formula & space group & case & method & result \\
\hline
Ni5Cu7 & P3m1 & +1.2% biaxial strain in the (0001) plane & PBEsol & strain normal to the (0001) plane -0.777 % \\
cadmium lead tin selenide Cd$_{2}$Pb$_{2}$SnSe$_{5}$ & #139 & pressurized to 4 GPa & PBEsol & volume 24.1 Å³/atom \\
copper cadmium selenide Cu$_{2}$CdSe$_{4}$ & #88 & - & r2SCAN & formation energy -0.19 eV/atom \\
ZnSiN2 & R3m & - & r2SCAN & electron effective mass 0.25 m_e \\
Mg2Pb3Se3S2 & Imm2 & - & PBEsol & electron effective mass 0.24 m_e \\
Hf3ZrN2Te2 & P3m1 & - & PBEsol & volume 16.8 Å³/atom \\
tetragonal scheelite BiVO4 & I41/a & -1% uniaxial strain along [001] & r2SCAN & electron effective mass 1.13 m_e \\
Mo$_{2}$Re$_{2}$S$_{7}$Se & #156 & - & rev-vdW-DF2 & volume 17.9 Å³/atom \\